Calculated properties

CuNi2IrO6 (P1); r2SCAN+U; closest Ir–O contact distance: 1.89 Å; closest Cu–O contact distance: 1.93 Å; closest Ni–O contact distance: 1.96 Å